Calculated properties

r2SCAN run on Ba2CuSe3 (P-6), at 1.5 GPa finished: volumetric change = -5.078 %
HSE06 run on half-Heusler YNiBi finished: computed band gap = 0.33 eV